When the reaction C6H5S* + H2O → PhSH + OH* at a full inhibitor layer of benzenethiol (bound by PhSH + NH2* → C6H5S* + NH3; 3.4 per nm²) on amorphous Si₃N₄ with 4.3×10¹⁴ cm⁻² NH₂ and 4.3×10¹⁴ cm⁻² NH (1.16 nm² surface unit cell, gas-phase pressure of 10 Pa) is calculated with transition-state theory on rev-vdW-DF2//r2SCAN+rVV10 (remark: r2SCAN+rVV10 missed its lab check on layers' densities and losses; its edge-sharing tetrahedra may be unusually reactive; one patch of a glass that a learned potential made; the loss may only thin the layer; the slab has a lower form), the log10 of the net rate per site in s⁻¹ at 150 °C, ignoring competing reactions is -9.0, the log10 of the net rate per site in s⁻¹ at 250 °C, ignoring competing reactions is -7.1, the log10 of the net rate per site in s⁻¹ at 350 °C, ignoring competing reactions is -5.9 and the log10 of the net rate per site in s⁻¹ at 450 °C, ignoring competing reactions is -4.9.

When the Liᵢ defect in WO₃ (tungstic oxide) [#14] is calculated with r2SCAN with HSE06 band edges + a hydrogenic model with r2SCAN's band mass (remark: a lower state may be missing; the host's gap is unsure), the (+1/0) charge transition level above the VBM is 3.09 eV and the (+1/0) charge transition level below the CBM is 0.01 eV.

When the reaction C4H7O* + H2 → butanal + H* at a full inhibitor layer of butanal (bound by butanal → C4H7O* + ½ H2; 4.0 per nm²) on clean W(110) (1.48 nm² surface unit cell, gas-phase pressure of 10 Pa) is calculated with transition-state theory on optB88-vdW//r2SCAN+rVV10 (remark: r2SCAN+rVV10 missed its lab check on layers' densities and losses; a lower path may exist; the saddle may be that of another motion), the Arrhenius activation energy at 250 °C, relative to the adsorbed state is 1.19 eV, the log10 of the surface reaction rate constant relative to the adsorbed state, k in s⁻¹, T = 250 °C is -0.3, the log10 of the rate constant of the reverse reaction in s⁻¹ at 250 °C is -3.6 and the base-10 logarithm of the reactive sticking coefficient, 250 °C is -13.5.

We ran ωB97M-V/SMD//B3LYP-D4 on the aqueous cleavage of the Sn-O bond of Sn(OH)3-OSn(OH)2CH3 (a cluster model of a tin-oxo resist) by OH⁻ (3 additional explicit water molecules, 1 M etchant, hydrolysis) (remark: this method missed its lab check; includes the metal's uptake of water; the metal may hold too few waters; forms with a further bridge, which can be much lower, were left out) and found that its relative Gibbs energy of the pre-reactive complex (25 °C, separated reactants as zero) is -80.1 kJ/mol, its free energy change from the separate reactants to the Sn-O bond-breaking transition state at 25 °C is -52.7 kJ/mol and its G(product complex) − G(separated reactants) at 25 °C is -64.3 kJ/mol.

When the band of the symmetric N-H stretch of NH2 bonded to Al and Hf (one mode per cell) at the reacting site after the step N-H* + HfCl4 → N-HfCl3* + HCl on AlN(10-10) passivated with one NH₂ group on every outermost Al and one H atom on every outermost N (supercell cross-section 0.9 nm²) is calculated with HSE06-D3(BJ) (remark: the product may have lower forms), the average length of the stretching bonds is 1.018 angstrom.

We ran rev-vdW-DF2 on CH₃N(C)CH₂C(CH)O* on Ni(111) and found that its Bader net charge Q_ads is -0.94 e, its change in work function due to adsorption of one adsorbate per 0.85 nm² is -1.21 eV and its maximum harmonic vibrational wavenumber of the adsorbate is 3044 cm⁻¹.

We ran rev-vdW-DF2 on the reaction CH2NH2* → CH2* + NH2* on Si-terminated HfSi(210) (axes b < c < a) (remark: this method missed its lab check) and found that its ETS − EIS, with the adsorbed reactant as initial state is 0.98 eV.

When a (100) superlattice of rutile TiO2 and GeO2 (3 and 3 cation planes in turn, stress-free, space group P2/m, the ideal rutile cell's axes) is calculated with PBEsol on r2SCAN+rVV10 geometries (remark: not checked against measurements), the average titanium Born charge along a is 4.77 e, the average Born dynamical charge of Ti along b is 5.62 e, the mean titanium Born dynamical charge along c is 7.65 e, the average germanium Born charge along a is 5.16 e, the average Born dynamical charge of Ge along b is 4.46 e and the mean germanium Born dynamical charge along c is 4.46 e.

We ran HSE06 (relaxed in HSE06) on the nitrogen-on-oxygen substitutional defect in InGaZnO₄ (amorphous, low density, 5.53 g/cm³) (remark: a learned potential made the glass; not checked against measurements, and a related check on crystals missed) and found that its standard deviation over sites of the effective correlation energy U is 0.72 eV.

When the Naᵢ defect in cassiterite (stannic oxide) (at the chemical-potential limit giving the lowest formation energy, Δμ(Na) = -1.57 eV (elemental reference)) is calculated with r2SCAN with HSE06 band edges + a hydrogenic model with r2SCAN's band mass (remark: a lower state may be missing; not checked against measurements), the formation energy (charge 0, Fermi level at VBM) is 2.15 eV.

When the gas-phase reaction Ga(OiPr) → Ga(OH) + propene is calculated with ωB97M(2)//PBE0-D3(BJ) (remark: not checked against measurements), the HTS − H_reactants at 298 K, single step is 260.8 kJ/mol.

We ran HSE on the V_Si defect in Si (silicon) (lowest-energy configuration for each charge state) and found that its E_f(strained) − E_f(unstrained) for q = +1 at EF = E_VBM, hydrostatic ΔV/V0 = +1.5% is 63 meV.

We ran PBEsol on r2SCAN+rVV10 geometries on a perovskite (CaTiO₃)_8 cell with 2 H inserted interstitially and 1 of the Ca sites left empty (lowest-energy configuration found, zero stress, space group P1, pseudocubic axes with a ≤ b ≤ c) (remark: not checked against measurements) and found that its average oxygen Born charge along a is -2.98 e, its average Born dynamical charge of O along b is -2.91 e, its mean oxygen Born dynamical charge along c is -2.79 e, its average hydrogen Born charge along a is 0.40 e, its average Born dynamical charge of H along b is 0.50 e and its mean hydrogen Born dynamical charge along c is 0.40 e.

We ran HSE06-D3(BJ)//r2SCAN+rVV10 on the reaction HfCp2Me2 → Hf(C5H5)2Me* + Me* (HfCp2Me2 = bis(cyclopentadienyl)dimethylhafnium) on amorphous MoO₃ slab with a surface OH density of 4.1 per nm², modeling the native oxide on molybdenum (simulation cell cross-section 1.46 nm²) (remark: r2SCAN+rVV10 missed its lab check on barriers; from a constrained structure, not a true saddle; one patch of a glass that a learned potential made) and found that its energy barrier with respect to the adsorbed state is 0.89 eV and its TS energy relative to separated reactants is -0.06 eV.

We ran r2SCAN+rVV10//rev-vdW-DF2 on the elementary step CHCC* + * → CH* + C2* on Si-terminated NiSi₂(111) (remark: the same calculation in rev-vdW-DF2 missed its lab check; the surface itself rearranges; a much lower path may exist) and found that its ETS − EIS, with the adsorbed reactant as initial state is 2.09 eV.

When an isolated neutral P–Se atom pair (lowest state found, E(AB) − E(A) − E(B)) is calculated with scalar-relativistic PBE0 (remark: not checked against measurements), the pair interaction energy at an interatomic distance of 1.1 Å is 58.79 eV, the pair interaction energy at an interatomic distance of 1.2 Å is 37.32 eV, the pair interaction energy at an interatomic distance of 1.3 Å is 22.42 eV, the pair interaction energy at an interatomic distance of 1.4 Å is 12.30 eV, the pair interaction energy at an interatomic distance of 1.5 Å is 5.625 eV and the pair interaction energy at an interatomic distance of 1.6 Å is 1.346 eV.

We ran PBEsol ΔSCF on r2SCAN geometries on an N atom (bonded to 1 N at 1.32 Å and 3 Ti at 1.93 to 2.00 Å; 2.5 Å from the defect's centre; 0.3 Å into the electrode from the electrode's outer plane) at interstitial O (2.3 Å into the electrode from the electrode's outer plane) in a stack of (010)-oriented monoclinic HfO₂ between two (001)-oriented TiN electrodes with O added at an areal density of 3.7 nm⁻² (remark: atoms' shifts narrowly missed their lab check; one small model of the interface; includes a wider rearrangement of the stack; atoms move off their sites) and found that its BE(N 1s) from the Fermi level after calibration against a single measured line is 397.86 eV, its N 1s BE shift vs. the mean BE inside the defect-free electrode is 0.49 eV, its initial-state term of the N 1s XPS chemical shift, measured from the mean peak position within the electrode of the model without the defect is 0.17 eV and its N 1s BE shift due to core-hole screening, relative to the mean line inside the electrode with the defect absent is 0.32 eV.

We ran scalar-relativistic r2SCAN on an isolated neutral Te–Ba atom pair (energy: CM frame, scattering: classical, potential: repulsive part, state: lowest found) (remark: not checked against measurements) and found that its momentum-transfer cross section at 100 eV is 6.52 Å², its momentum-transfer cross section at 300 eV is 3.99 Å², its momentum-transfer cross section at 1000 eV is 2.18 Å² and its momentum-transfer cross section at 3000 eV is 1.15 Å².

We ran ωB97X-D3(BJ) on gaseous GeOF2⁻ (doublet, anion of: difluorooxogermanium) and found that its vibrational wavenumber in the harmonic approximation (mode 1 out of 6, lowest first) is 225 cm⁻¹, its vibrational wavenumber in the harmonic approximation (mode 2 out of 6, lowest first) is 228 cm⁻¹, its vibrational wavenumber in the harmonic approximation (mode 3 out of 6, lowest first) is 261 cm⁻¹, its vibrational wavenumber in the harmonic approximation (mode 4 out of 6, lowest first) is 565 cm⁻¹, its vibrational wavenumber in the harmonic approximation (mode 5 out of 6, lowest first) is 580 cm⁻¹ and its vibrational wavenumber in the harmonic approximation (mode 6 out of 6, lowest first) is 837 cm⁻¹.

When an As vacancy near where Al₂O₃ meets the cation-terminated (001) face of In₀.₅Ga₀.₅As (7.9 Å deep in In₀.₅Ga₀.₅As from its bottom cation-terminated (001) interface with Al₂O₃ (interface 2), site with 2 Ga and 2 In nearest neighbors) is calculated with TASK (remark: one site in one model; one charge is only metastable; the defect moves or rebonds away from this site; not converged with the cell's size; the same calculation in HSE06 missed its lab check), the -1/-3 CTL relative to the In₀.₅Ga₀.₅As VBM is 1.00 eV.

When the reaction RuO4 → RuO3* + O* at a full inhibitor layer of hexanethiol (bound by HexSH → C6H13S* + ½ H2; 5.7 per nm²), less one molecule per cell, on bare Ru(0001) (1.57 nm² cell) is calculated with r2SCAN+rVV10 (remark: not checked against measurements; an unconfirmed saddle), the TS energy relative to separated reactants is -4.21 eV, the energy barrier with respect to the adsorbed state is 0.03 eV and the transition-state destabilization by the inhibitor (positive if raised), inhibited minus uninhibited surface at their respective best sites is 1.06 eV.

We ran CCSD(T)//PBE0-D3(BJ) on the gas-phase reaction ScCp2Me → ScCp2 + Me (remark: not checked against measurements) and found that its bond dissociation enthalpy (BDE) at 298 K is 268.7 kJ/mol.

When the gas-phase reaction Si(CH3)3(NHSi(CH3)3) + cyclo[NHSiH2NHSiH2] → Si(CH3)3(NHSiH2NHSiH2NHSi(CH3)3) (second reactant: a molecular model of a silazane ring of two Si; surface modeled: silicon nitride) is calculated with transition-state theory with Eckart tunneling on PBE0-D3(BJ)//ωB97X-D3(BJ) (remark: not checked against measurements; a structure keeps a stray imaginary mode), the log10(k∞/cm³ molecule⁻¹ s⁻¹) at 100 °C is -27.7, the log10(k∞/cm³ molecule⁻¹ s⁻¹) at 200 °C is -25.6, the log10(k∞/cm³ molecule⁻¹ s⁻¹) at 300 °C is -24.1 and the log10(k∞/cm³ molecule⁻¹ s⁻¹) at 400 °C is -23.1.

We ran r2SCAN+rVV10 on the reaction Si-H + H2 → Si-H + H2 of one molecule with one Si-H bond in a-SiN:H ([H] = 20 at.%, cell composition Si₄₄N₆₂H₂₆) (at one 1.47 Å bond picked for a low product, with the attacked Si bonded to 1 H and 3 N, and the leaving H to 1 Si, at the transition state) (remark: the glass is a bond-switching model; other bonds change too) and found that its partial charge of the attacked silicon from Bader analysis is 3.01 e, its net Bader charge on the departing H is -0.36 e, its QTAIM charge of the molecule's attacking H atom is -0.51 e and its Bader charge on the transferred H atom is 0.08 e.

When the CuAl (001) surface [#12] (outer planes as cut: AlCu/Al/Cu/Cu at depths of 0.0/0.1/1.3/1.4 Å, axes: 12.1 × 4.1 × 6.9 Å) is calculated with optB88-vdW//rev-vdW-DF2 (remark: not checked against measurements), the surface energy σ (at mid-range chemical potentials) is 1.2 J/m2.

When S dopant at the coincident-lattice interphase boundary between Ir(111) and body-centred cubic Ta(110) (1 solute per 0.77 nm², 6:5 surface unit cell match, twist angle 19.5°, Ta strain 0.8% and -1.3%) is calculated with r²SCAN (remark: not checked against measurements; an idealized interface, with no sites tried inside the Ta; the conductor would break within itself first), the E_seg^FS (solute on the Ta fracture surface vs. substitutional in bulk Ir, negative if bound) is -6.26 eV.

When the reactant complex of the gas-phase reaction Al(CH3CH(CH3)O)(CH3)2 + Si(OH)(OSiH3)3 → Al(OSi(OSiH3)3)(CH3)2 + CH3CH(CH3)OH (singlet; second reactant: a molecular model of a lone silanol; surface modeled: silica) is calculated with ωB97X-D3(BJ), the entropy with respect to the infinitely separated reactants (298 K, 1 bar) is -253.1 J/(mol K), the Al–O bond length (additional bond between the reactants) is 1.96 angstrom, the Mayer bond order of the additional Al–O bond between the two reactants is 0.46 and the sum of Hirshfeld atomic charges Σq over the fragment from reactant 1 is -0.14 e.

We ran RPBE on an individual molybdenum adatom on a two-monolayer pseudomorphic ruthenium film on Rh(111) (remark: not checked against measurements; the added element's arrangement is assumed) and found that its lowest hopping diffusion barrier is 0.563 eV.

When Mo(CO)6 adsorbed on a full inhibitor layer of pyridine (bound by pyridine → C5H4N* + ½ H2; 4.6 per nm²), less one molecule per cell, on bare Mo(110) (1.54 nm² cell, gas at 10 Pa) is calculated with transition-state theory on r2SCAN+rVV10 (remark: not checked against measurements; it binds more strongly between the inhibitors; with estimated vibrations), the log10(equilibrium coverage) of the molecularly adsorbed species at 250 °C, as a fraction of sites and with reactions neglected is -8.4.

When a slab model of the monoclinic Hf₀.₅Zr₀.₅O₂ (010) surface (P21/c, free-standing, 2 cation layers) (Hf planes alternating with Zr planes, no capping or adsorbates) is calculated with r2SCAN+rVV10 (remark: not checked against measurements; it may have no barrier to the lower form; only metastable), the in-plane cation–anion polar displacement magnitude δ∥ at the film center is 0.084 angstrom and the magnitude of the cation off-centring relative to the anions, perpendicular to the surface, at the centre of the film is 0.025 angstrom.

When Al₂O₃ (aluminium oxide) [#167] (corundum phase, relaxed shear deformation on the (0001) plane in the [1-100] direction) is calculated with RPBE (remark: the same calculation in r2SCAN missed its lab check), the ideal shear strength (first maximum of the true stress) is 12.9 GPa.

We ran harmonic transition-state theory on RPBE//rev-vdW-DF2 on the reaction Ir(EtCp)(cod)* → Ir(cyclo[CCH2CH2CHCHCH2CH2CH])(EtCp)* + H* on Ir(111) precovered with 5.0 O per nm² (1.61 nm² cell, cod: 1,5-cyclooctadiene) (remark: the barrier may be too high, as the path starts above the reactants' lowest state; may be too fast, as any rise to the separated fragments isn't counted) and found that its log10 k_fwd (s⁻¹) at 200 °C is -1.9, its log10 k_fwd (s⁻¹) at 300 °C is 0.7 and its log10 k_fwd (s⁻¹) at 400 °C is 2.6.